HfTaNi6 [P-6m2], neutral Ni vacancy (site 1 of 2), 24-atom cell by r²SCAN -> N(E) within ~0.4 eV of EF 0.447 states/eV per atom
Zn₄Cd₂Mg₂Te₅Se₃ [Pm] by r²SCAN -> average electron effective mass 0.14 m₀
HgCu2SbS4 [Fmm2] by r²SCAN -> N(E) within ~0.4 eV of EF 0.309 states/eV per atom
ZnCdSn2As3Sb [P1] by PET-MAD-S 1.6+D3(BJ) (machine-learned potential) -> mixing energy relative to Cd₂Sn₂As₃Sb and Zn₂Sn₂As₃Sb in the C2 structure 5.798 meV per atom